Simulation summary

Q: What does MACE-MPA-0 (machine-learned potential) give for Cu2CdSnO4 (copper cadmium tin oxide) [C2/m]?
A: The Hill shear modulus is 30.09 GPa, the Young's modulus (Voigt–Reuss–Hill average) is 81.52 GPa, the Poisson's ratio (Voigt–Reuss–Hill average) is 0.354, the longitudinal acoustic velocity (polycrystalline average) is 4.740 km/s, the polycrystalline shear wave velocity is 2.250 km/s and the Debye temperature derived from elastic moduli is 307.3 K.

Task: estimate the MACE-MPA-0 (machine-learned potential) result for the Ta-Mo compound TaMo2 [P-3m1].
Answer: Hill shear modulus 99.48 GPa, Young's modulus (Voigt–Reuss–Hill average) 268.4 GPa, elastic stiffness coefficient c11 422.5 GPa, elastic stiffness coefficient c12 221.2 GPa, elastic stiffness coefficient c13 249.7 GPa and elastic stiffness coefficient c33 377.1 GPa

Q: What does GGA-PBE give for ordered Ge0.5Sn0.5O2 [Cmmm]?
A: The Hill shear modulus is 86.23 GPa and the Young's modulus (Voigt–Reuss–Hill average) is 221.3 GPa.

Q: What does PET-OMAD-S (machine-learned potential) give for the Ti-W-Al compound TiWAl4 [Amm2]?
A: The Hill shear modulus is 76.15 GPa and the Young's modulus (Voigt–Reuss–Hill average) is 189.4 GPa.